Compound  Case  Functional  Remark  Result
hydrogen at an interfacial interstitial position in the NiGe(212)/Ge(001) contact  1.55×10¹⁴ per cm²  r²SCAN  the contact is strongly strained; an idealized interface; this method failed its lab check  energy of an interstitial in bulk Ge relative to the main interface site 1.48 eV; ΔE (main interface site → interfacial interstitial site) 0.00 eV; interstitial energy in the NiGe interior with respect to the main interface site 0.59 eV
bilayer Lu2CCl2  -  r2SCAN+rVV10  -  interfacial work of separation 0.24 J/m^2; interlayer shear stiffness 11.8 GPa/nm; gap between the layers' outermost nuclei 3.022 angstrom
AgGaTe$_{2}$(110) covered by AlSb(110)  -  r2SCAN+rVV10  not checked against measurements  valence band discontinuity ΔE$_{v}$ (positive if higher in AlSb) 0.09 eV; conduction band discontinuity ΔE$_{c}$ (positive if higher in AlSb) 0.73 eV
tetragonal HfO$_{2}$(100) covered by CuGaS$_{2}$(110)  -  r2SCAN+rVV10 with HSE06 band edges  -  valence band discontinuity ΔE$_{v}$ (positive if higher in CuGaS$_{2}$) 3.48 eV; conduction band discontinuity ΔE$_{c}$ (positive if higher in CuGaS$_{2}$) -0.64 eV
RbCaF$_{3}$(110)/rhombohedral LaAlO$_{3}$(10$\bar{1}$4) stack  -  r2SCAN+rVV10  -  separation work 1.35 J/m^2; minimum distance across the interface d$_{min}$ 1.85 angstrom; interface dipole potential step ΔV -0.85 eV
amorphous Tb2O3 on Si  -  r2SCAN with hybrid band edges  a learned potential made the glass; this method failed its lab check; 4f levels left out  conduction band offset (CBO, Tb$_{2}$O$_{3}$ minus Si) 1.455 eV; valence band offset (VBO, barrier for holes from Si into Tb$_{2}$O$_{3}$) 2.587 eV
Zr$_{3}$GeO$_{8}$(101)/WC(11$\bar{2}$0) stack  -  r2SCAN+rVV10  an idealized interface; this method failed its lab check  inverse interface capacitance (electronic response only) -1.1 m²/F; clamped-ion EOT penalty -0.4 angstrom
CdZnTe$_{2}$(100) [zincblende (110)] covered by Ba$_{2}$ZrS$_{4}$(001)  -  r2SCAN+rVV10 with HSE06 band edges  -  valence band discontinuity ΔE$_{v}$ (positive if higher in Ba$_{2}$ZrS$_{4}$) -1.05 eV; conduction band discontinuity ΔE$_{c}$ (positive if higher in Ba$_{2}$ZrS$_{4}$) -1.22 eV